LDA gives t-phase ZrO2 (space group P42/nmc) with 6.25 cation% Y and 6.25 cation% Nb (lattice-matched to the polar phase's (001) plane under 0% biaxial strain, own minimum-energy orientation, cation disorder from a single Zr28Y2Nb2O64 SQS) (remark: not checked against measurements) a calculated electronic band gap (counting any defect levels) of 3.3 eV.
DD-PBE0 on r²SCAN+rVV10 geometries predicts that anatase TiO2 ((001) film strained 50% of the way to the lattice of SrVO3, space group I41/amd) (remark: not checked against measurements) has a calculated electronic band gap of 3.4 eV.
GGA-PBEsol predicts that wurtzite Al0.83Sc0.17N with 8.33% Ga on the cation sublattice (fully relaxed Al36Sc8Ga4N48 supercell, one special quasi-random structure) (remark: the same calculation in HSE06 missed its lab check) has a calculated electronic band gap (counting any defect levels) of 3.7 eV.
HSE06 on r²SCAN+rVV10 geometries predicts that antipolar orthorhombic (Pbca) ZrO2 with Ca on 3.12% of the cation sites and compensating vacancies on 1.56% of the O sites (clamped to the polar phase's (001) plane at +1% biaxial strain, in its own lowest orientation, one quasi-random Zr31CaO63 cell) (remark: not checked against measurements) has a calculated electronic band gap (counting any defect levels) of 5.2 eV.
HSE06 on r²SCAN+rVV10 geometries gives Be-substituted polar orthorhombic HfO2 with Be on 6.25% of cation sites and 3.12% of the O sites vacant to compensate it (fully relaxed, one Hf30Be2O62 SQS, uniform switching through the tetragonal P4_2/nmc structure) (remark: the tetragonal structure is distorted) a calculated electronic band gap (at the transition state) of 5.8 eV.
LDA gives ferroelectric orthorhombic (Pca2_1) HfO2 with 1.56% uncompensated oxygen vacancies (per O site) (Hf32O63 supercell, 0% biaxial strain in the (001) film plane) (remark: not checked against measurements) a calculated electronic band gap (counting any defect levels) of 1.7 eV.
r²SCAN+rVV10 gives wurtzite GaN with 50% Sc on the cation sublattice ((0001) film, in-plane biaxial strain 0%, a single quasi-random Ga24Sc24N48 configuration) (remark: the same calculation in HSE06 missed its lab check) a calculated electronic band gap (counting any defect levels) of 3.1 eV.
HSE06 on r²SCAN+rVV10 geometries predicts that wurtzite AlN with Zn on 16.7% of the cation sites and Zr on 16.7% of the cation sites ((0001) film at 0% biaxial strain, one quasi-random Al32Zn8Zr8N48 cell) (remark: this method missed its lab check) has a calculated electronic band gap (counting any defect levels) of 3.0 eV.